Simulation summary

SOGGA11 predicts that RhAg2O2F (P-3m1) (remark: doubtful: the cell is unstable against strain in DFT) has an elastic stiffness coefficient c11 of 113.5 GPa, an elastic stiffness coefficient c12 of 68.33 GPa, an elastic stiffness coefficient c13 of 57.41 GPa, an elastic stiffness coefficient c33 of 65.08 GPa and an elastic stiffness coefficient c44 of -72.23 GPa.

DFT-HSE06 gives NbRb2CsSe3Te (Cm) an enthalpy of formation of -1.18 eV per atom.

DFT-r2SCAN gives BaO (P63/m) a volume per atom of 31.9 Å³ per atom.

DFT-PBEsol gives PbO2 (Pnnm) a longest Pb bond length in the first coordination shell of 2.181 Å.

SevenNet-0 (machine-learned potential) gives Ni3Al2Bi (P-6m2) a lowest optical phonon frequency at Γ (imaginary shown as negative) of 83.37 1/cm.

vdW-DF3-opt1 gives ZnIn2Se4 (P-42m) (-1% biaxial strain in the (001) plane) an E_strained − E_unstrained of 1.003 meV per atom and an average in-plane stress (tensile positive) of -0.525 GPa.

DFT-HSE06 gives Mg2Si2PSbAs2 (C2) (-3% biaxial strain in the (001) plane) a calculated smallest direct gap of 1.409 eV.

MS0 gives RuHf2 (P4/mmm) an enthalpy of formation of -0.56 eV per atom.

DFT-PBEsol predicts that Zn2CdMg2O5 (R3m) has a lowest optical phonon frequency at Γ (imaginary shown as negative) of 45.16 1/cm.

DFT-PBEsol predicts that FeMgO2 (I41/amd) has a volume per atom of 9.4 Å³ per atom.

DFT-HSE06 predicts that AlNb (P4/nmm) has an electronic density of states near the Fermi level (within about 0.2 eV) of 0.518 states/eV per atom and a mean Fermi speed of 5.222 10⁵ m/s.

DFT-r2SCAN predicts that SnGeBi2S5 (R3m) (remark: doubtful: it includes the strain energy of another functional's geometry) has an enthalpy of formation of -0.33 eV per atom.